Computed values

clean (0001) surface of ruthenium, full inhibitor layer of phenol (bound by phenol → C6H5O* + ½ H2), 1.57 nm² surface unit cell, packing density 2.5 molecules/nm²
functional: r²SCAN+rVV10
mean length of the O-Ru bonds to the surface: 2.12 Å
mean length of the C-Ru bonds to the surface: 2.29 Å
mean Bader charge of a molecule's largest adsorbed fragment: -0.83 e
change in the cell's dipole moment from the uninhibited surface (positive if its positive end points outward): 1.10 e Å